Calculated properties

Formula, Symmetry, Method, Result
Na2Te, #225, r2SCAN+rVV10, rms displacement along one axis at 298 K (Na) 0.154 Å; rms displacement along one axis at 298 K (Te) 0.127 Å
La3BiO3, #12, DFT-r2SCAN, rms displacement along one axis at 298 K (La) 0.084 Å; rms displacement along one axis at 298 K (Bi) 0.094 Å; rms displacement along one axis at 298 K (O) 0.101 Å
MgCO3, #150, DFT-r2SCAN, rms displacement along one axis at 298 K (Mg) 0.078 Å; rms displacement along one axis at 298 K (C) 0.071 Å; rms displacement along one axis at 298 K (O) 0.084 Å
ZrRhBi, #216, DFT-r2SCAN, rms displacement along one axis at 298 K (Zr) 0.068 Å; rms displacement along one axis at 298 K (Rh) 0.070 Å; rms displacement along one axis at 298 K (Bi) 0.069 Å
Rb2Zn3S4, #72, DFT-r2SCAN, rms displacement along one axis at 298 K (Rb) 0.151 Å; rms displacement along one axis at 298 K (Zn) 0.116 Å; rms displacement along one axis at 298 K (S) 0.112 Å
Ti3Si2, P4/mbm, DFT-r2SCAN, rms displacement along one axis at 298 K (Ti) 0.063 Å; rms displacement along one axis at 298 K (Si) 0.063 Å
Zr5InPb3, #193, DFT-r2SCAN, rms displacement along one axis at 298 K (Zr) 0.080 Å; rms displacement along one axis at 298 K (In) 0.076 Å; rms displacement along one axis at 298 K (Pb) 0.078 Å
Lu2ZrO5, #63, DFT-r2SCAN, rms displacement along one axis at 298 K (Lu) 0.062 Å; rms displacement along one axis at 298 K (Zr) 0.061 Å; rms displacement along one axis at 298 K (O) 0.084 Å